Calculated properties

BaPbZr₂O₆ (space group Amm2); MACE-MPA-0+D3(BJ) (machine-learned potential) (remark: without LO-TO splitting); highest zone-center phonon frequency 722 cm⁻¹
PbMgSe₂ (space group P3m1), lattice fixed to that of PbCdSe₂; PET-MAD-S 1.6+D3(BJ) (machine-learned potential) (remark: without LO-TO splitting); highest zone-center phonon frequency 265 cm⁻¹
CdIn2Se2Te2 (space group C2); DFT (PBE) (remark: without LO-TO splitting); highest zone-center phonon frequency 188 cm⁻¹
Y2Te2S (space group R-3m); PBE+D3(BJ) (remark: without LO-TO splitting); highest zone-center phonon frequency 240 cm⁻¹